## breaking of the In-As bond in a cluster model of InAs, InCl2(H2O)-AsH2, on reaction with OH⁻ in the aqueous phase, 1 M etchant, +3 explicit H2O, hydrolytic cleavage
ωB97M-V/SMD//B3LYP-D4 results
remark: this method missed its lab check; includes the metal's uptake of water; the metal may hold too few waters
electronic energy of the second transition state relative to the separated reactants (In-As breaks): -60.7 kJ/mol

## gallium nitride, Rh in an interstitial position, charge +2, spin 1/2, about Cs symmetry, nucleus: N with 4 Ga at 1.95 to 2.02 Å and 1 Rh at 2.41 Å, 2.41 Å from the atom with the most spin
HSE results
principal ¹⁴N hyperfine value (smallest in size): 37.3 MHz
principal ¹⁴N hyperfine value (middle in size): 37.7 MHz
principal ¹⁴N hyperfine value (largest in size): 58.1 MHz
core-polarization part of the isotropic ¹⁴N hyperfine coupling: -6.46 MHz

## gas-phase ion-pair formation e⁻ + SbCl3(PMe3) → SbCl2(PMe3)⁺ + Cl⁻ + e⁻
ωB97M-V//ωB97X-D3(BJ) results
remark: not checked against measurements
thermochemical threshold energy at 0 K: 5.54 eV

## Ta in P42/mnm, S trapped at a vacancy, the lowest of the inequivalent Ta sites, vacancies in equilibrium, under 1 bar each of H2S and H2, if no compound forms
r2SCAN+rVV10 on rescaled r2SCAN geometries results
remark: not checked against measurements; beyond the dilute limit, so only a formal value
log10 of the solubility in S atoms per host atom (100 °C): 5.2
log10 of the solubility in S atoms per host atom (400 °C): 1.5
log10 of the solubility in S atoms per host atom (800 °C): -0.1

## interstitial H in amorphous In-Hf oxide (In:Hf = 5:1), 155-atom sample no. 2
HISS results
remark: a learned potential made the glass; not checked against measurements
transition level below conduction band (+1/-1, between each charge's most stable site, counting only the hydride at -1): -0.62 eV
transition level below conduction band (+1/-1, between each charge's most stable site): -0.53 eV

## bare Si(100), with buckled dimers (p(2×2)), band of the rock of CH3 bonded to N (mixed with the bend of CH bonded to two C and Hf; antisymmetric N-C stretch of CH3 bonded to N; the 2nd highest in wavenumber of 3 such; 8 modes per cell) at the reacting site after the step HfCp(NMe2)3 → Hf(C5H5)(NMe2)2* + NMe2*, 1.2 nm² cell
r2SCAN+rVV10 results
remark: the product may have lower forms
harmonic wavenumber (intensity-weighted mean): 1125 cm-1
harmonic wavenumber with D in place of H: 987 cm-1

## gaseous GaCpMe2⁻, doublet, anion of: (cyclopentadienyl)dimethylgallium
ωB97X-D3(BJ) results
shortest Ga-C distance (center to ligand): 2.012 Å
longest Ga-C distance (center to ligand): 3.578 Å
C-Ga-C angle: 114 degrees
smallest C-Ga-Cp angle: 86 degrees
largest C-Ga-Cp angle: 115 degrees

## OH-containing amorphous SiO2 (OH/Si molar ratio 1/6, cell composition Si36O75H6), reaction Si-OH + CH3OH → Si-OCH3 + H2O of one molecule with one Si-OH bond, at one 1.61 Å bond selected for a low transition-state energy, attacked Si coordinated by 4 O, leaving O by 1 H and 1 Si, Si–O–H angle 121°
r2SCAN+rVV10 results
remark: barely checked against measurements; the glass is a bond-switching model; probably about 0.2 eV too low, to judge by coupled cluster on molecules; the highest of 2 saddles; includes a lasting rearrangement of the glass
transition-state energy (relative to the free gas and the empty glass): 0.60 eV

## N2 on the mixed silicon/titanium-terminated Ti5Si3 (0001) surface
rev-vdW-DF2 results
remark: this method missed its lab check; the program warned about an electronic state
adsorption energy (negative if bound): -2.48 eV
formation energy (against NH3(g) and H2(g)): -0.80 eV

## Ru segregated at the Σ9 (114)[1-10] symmetric tilt grain boundary in fcc Cu, one solute per 1.08 nm² of boundary area
r²SCAN results
remark: this method missed its lab check
segregation energy from a substitutional site in bulk Cu (negative if bound) (most stable site): -0.22 eV

## gas-phase reaction LaCp2(OEt) → LaCp2 + OEt
a collision-limit estimate on CCSD(T)//PBE0-D3(BJ) results
remark: not checked against measurements; a large T1 diagnostic
log10 of an upper bound on the high-pressure rate constant in s⁻¹ (200 °C): -33.5
log10 of an upper bound on the high-pressure rate constant in s⁻¹ (300 °C): -24.2
log10 of an upper bound on the high-pressure rate constant in s⁻¹ (400 °C): -17.7

## OH/NH-terminated β-Si3N4(0001) (6.0 OH nm⁻², 6.0 NH nm⁻²), band of the antisymmetric Si-O stretch of O bonded to two Si (one mode per cell) at the reacting site after the step O-H* + SiMe3(NMe2) → O-SiMe3* + HNMe2, in-plane cell area of 1.5 nm²
r2SCAN+rVV10 results
remark: not checked against measurements; the product may have lower forms
infrared intensity (per cell, field normal to the surface): 250 km/mol

## single Ca atom on free-standing monolayer 1H-WS2 with one S of the top layer substituted by O
rev-vdW-DF2 on r2SCAN+rVV10 geometries results
remark: not checked against measurements; assumes that the spin changes freely
barrier to pass through the sheet from where it lands (from above): 7.14 eV
barrier to pass through the sheet from where it lands (from below): 6.37 eV

## amorphous phase of In-Ga-Zn-O with 4:1:1 cation stoichiometry, O atom (neighbours Zn at 1.97 Å (which has 5 O), Ga at 1.97 Å (4 O), In at 2.19 Å (3 O), In at 2.22 Å (6 O); 3.6 Å from the defect) at an O vacancy (charge 0; the missing O was bonded to 3 In; nearest metals In at 1.5 Å, In at 2.3 Å, In at 2.8 Å, In at 3.8 Å and In at 3.9 Å), 1 eV broadening, energies calibrated against the measured ZnO peak
LAK with a full core hole on r2SCAN geometries results
remark: such values missed their lab check; a learned potential made the glass; includes a lasting rearrangement of the glass
onset of the O K-edge absorption (where the cross-section reaches 0.25 Mb): 532.18 eV
centroid of the O K-edge absorption (over 528 to 548 eV): 538.57 eV
peak energy of the O K-edge absorption (1st of 3 peaks): 534.4 eV
peak energy of the O K-edge absorption (2nd of 3 peaks): 538.1 eV
peak energy of the O K-edge absorption (3rd of 3 peaks): 541.9 eV

## amorphous InGaZnO4 with a surface OH density of 6.9 nm⁻², band of the symmetric In-O stretch of OH bonded to In and Zr (mixed with the Zr-O stretch of OH bonded to In and Zr; antisymmetric Zn-O stretch of O bonded to two Zn and Zr; one mode per cell) at the reacting site after the step O-ZrCl3* + H2O → O-ZrCl2(OH)* + HCl (earlier: ZrCl4 binds at O-H and loses Cl as HCl), in-plane cell area of 1.2 nm²
r2SCAN+rVV10 results
remark: not checked against measurements; one small patch, and a learned potential made the glass; other bonds also changed, which the equation doesn't show; the product may have lower forms; less sure, as it couples to atoms that were held
infrared intensity (per cell, field normal to the surface): 12 km/mol

## hydroxylated α-Al2O3(0001), with 15.3 bridging OH per nm², reaction O-AlMeCl* + O3 → O-AlCl(CH2-OOOH)* (oxidant's insertion; following O-H* + AlMe2Cl → O-AlMeCl* + CH4; the grafted Al is bonded to one O and two OH of the surface), 1.37 nm² cell
transition-state theory on r2SCAN+rVV10 results
remark: not checked against measurements; a barrierless path may exist; one determinant describes ozone poorly
log10 of the rate constant of crossing the barrier in s⁻¹ (from the adsorbed state, 400 °C): 11.0

## cubic diamond (carbon), Ni at a substitutional site, charge 0, spin 1, about C3v symmetry, nucleus: Ni with 4 C at 1.76 to 1.77 Å, part of the defect and with the most spin
DD-PBE0 on HSE06 geometries results
remark: transition-metal guests' couplings missed their lab check; much of the isotropic part may be the PAW potential's error; the orbital term is left out, and may be large
isotropic ⁶¹Ni hyperfine coupling a: 18.2 MHz

## h-boron nitride, vacancy-Be pair (Va_N–Be_B), at the measured lattice, charge +1, spin 1/2, about Cs symmetry, nucleus: B with 3 N at 1.43 to 1.48 Å, 2.38 Å from the atom with the most spin, mean of 2 alike
r2SCAN on HSE06 geometries results
remark: this charge is never the stable one
quadrupole coupling eQVzz/h of ¹¹B: 3.60 MHz
net spin on the atom (in its Voronoi cell): 0.011 electrons

## the reaction cyclo[CCHCHCHCH]* → cyclo[CCCHCHCH]* + H* on Si-terminated PtSi(011) (axes b < a < c) precovered with 12.7 Pt per nm², 1.58 nm² cell
RPBE//rev-vdW-DF2 results
remark: the surface itself rearranges; the layer rearranges into a lower form than its reference; an adsorbed state may be short-lived; the layer has a lower arrangement that the search missed; counts from the reactant's rearranged layer; the top may be too high, as its layer is in a higher form than the reactant's; the layer is metastable
activation barrier from the adsorbed reactant: 1.03 eV

## amorphous Ta60N15O25, melt-quenched
r2SCAN on PBEsol geometries results
remark: a learned potential made the glass
rough share of the projected density of states at the Fermi level (on Ta): 94 %
rough share of the projected density of states at the Fermi level (on N): 2 %
rough share of the projected density of states at the Fermi level (on O): 4 %

## chlorinated monoclinic HfO2(-111), with 2.3 terminal Cl and 6.9 bridging Cl per nm², recoil ejection of O from the surface, kick along the outward normal to the O atom, which has 4 O-Hf bonds to the surface and lies 3.14 Å below the highest atom, 1.31 nm² cell at 0 K, one trajectory after a recoil of 13.65 eV
r2SCAN molecular dynamics results
gain in potential energy (at 96.44 fs): 10.84 eV

## bimolecular gas-phase exchange MoBr4 + Al(CH3)3 → Mo(CH3)Br3 + Al(CH3)2Br
ωB97M-V//ωB97X-D3(BJ) results
remark: not checked against measurements
reaction enthalpy at 298 K: -54.8 kJ/mol
Gibbs energy of reaction at 100 °C and 1 bar: -62.4 kJ/mol
Gibbs energy of reaction at 200 °C and 1 bar: -65.2 kJ/mol
Gibbs energy of reaction at 300 °C and 1 bar: -68.2 kJ/mol
Gibbs energy of reaction at 400 °C and 1 bar: -71.4 kJ/mol

## HCOOH on Ru(0001) with 2.9 preadsorbed CH2CHCH2 per nm², in-plane cell area 1.02 nm²
rev-vdW-DF2 results
shortest bond from adsorbate O to surface Ru: 2.22 Å
longest O-C bond length within the adsorbate: 1.31 Å
C-H bond length within the adsorbate: 1.10 Å
O-H bond length within the adsorbate: 1.05 Å

## non-crystalline Ga-Zn oxide of metal composition Ga:Zn = 1:1, Zn atom (bonded to 4 O; 3.57 Å from the defect) at an O vacancy holding one H (charge +1; as H on metal; the missing O was bonded to 2 Ga and 2 Zn; nearest metals Ga at 1.8 Å, Ga at 2.1 Å, Zn at 2.4 Å, Zn at 2.4 Å and Zn at 3.5 Å)
LAK on r2SCAN geometries results
remark: such values missed their lab check; a learned potential made the glass; the sign means little, as η is near 1
quadrupole coupling C_Q of ⁶⁷Zn: 13.3 MHz

## interstitial O near the interface of SiO2 on GaN(1-100), 0.7 Å into the amorphous SiO2 from interface 1, bonded to 2 Ga + 1 Si at charge +2, bonded to 1 Ga + 1 Si at charge -2
HISS results
remark: one site in one model; the same calculation in HSE06 missed its lab check
transition level above valence band of GaN (0/-2): 3.54 eV

## non-crystalline Ga-Zn oxide of metal composition Ga:Zn = 1:5, O atom (bonded to 3 Zn; to 4 Zn without the defect; 2.69 Å from the defect) at an O vacancy (charge +2; the missing O was bonded to 4 Zn; nearest metals Zn at 1.9 Å, Zn at 2.0 Å, Zn at 2.3 Å, Zn at 2.4 Å and Ga at 2.9 Å)
HSE06 on r2SCAN geometries results
remark: such values missed their lab check; a learned potential made the glass
quadrupole coupling C_Q of ¹⁷O: 2.94 MHz

## monoclinic P21/c ZrO2 with 3.12% cation-site Zn doping and 1.56% of O sites vacant for charge compensation, Zr31ZnO63 SQS supercell, one configuration, matched to the polar phase's (001) plane at +2% biaxial strain, own lowest-energy orientation
GGA-PBEsol results
remark: not checked against measurements
mean static permittivity (at fixed strain): 20.3
static permittivity normal to the film (at fixed strain, with its long axis in the film's plane and its twofold axis in the film's plane): 22.9
mean optical permittivity: 5.24
lowest principal static permittivity (at fixed strain): 17.3
middle principal static permittivity (at fixed strain): 20.8
highest principal static permittivity (at fixed strain): 22.9

## α-quartz GeO2 in P3121, Hf on Ge's site next to interstitial H, charge 0, spin 1/2, about C1 symmetry, nucleus: O with 2 Ge at 1.73 to 1.80 Å, 1.8 Å from the atom with the most spin
DD-PBE0 on HSE06 geometries results
remark: this charge is never the stable one
isotropic ¹⁷O hyperfine coupling a: -97.7 MHz
axial ¹⁷O hyperfine coupling b (A∥ = a + 2b): -24.3 MHz
quadrupole coupling eQVzz/h of ¹⁷O: -6.82 MHz
net spin on the atom (in its Voronoi cell): 0.146 electrons

## reaction Al(CH3)2(Cp)* → Al(CH3)(Cp)* + CH3* on Al-terminated Ni2Al3(10-11)
r2SCAN+rVV10//rev-vdW-DF2 results
remark: this method puts whole depositions too far uphill; an adsorbate's ring lies on the surface, and has nearly left its metal
reaction energy (each species adsorbed separately): -0.22 eV

## pristine anatase TiO2(101), ordered monolayer of the carboxylic acid C12H22O2 (R-COOH → RCOO* + H*, R = undec-10-enyl, H* on a surface anion), grafting density 3.45 molecules/nm², 2 per simulation cell
BEEF-vdW on rev-vdW-DF2 geometries results
remark: not checked against measurements
reaction energy per molecule (from the uncoated surface and the gas, negative if favourable): -1.63 eV

## MgAl2O4 spinel in Fd-3m, Pd on Mg's site
r²SCAN results
Bader charge of the Pd atom (defect charge +3): 1.45 e
Bader charge of the Pd atom (defect charge +2): 1.37 e
Bader charge of the Pd atom (defect charge +1): 1.26 e
Bader charge of the Pd atom (defect charge 0): 1.00 e
Bader charge of the Pd atom (defect charge -1): 0.52 e
Bader charge of the Pd atom (defect charge -2): -0.18 e

## Hf replacing Zn near the interface of an amorphous HfO2 layer on amorphous InGaZn4O7, interface 1, depth 0.2 Å into a-HfO2, 4 oxygen neighbors
HSE results
remark: one site in one model
net spin moment (charge state +2): 0.00 μB
length of the Hf atom's shortest bond, to O (charge state +2): 2.010 Å
intrinsic atomic orbital (IAO) charge of the Hf atom (charge state +2): 1.44 e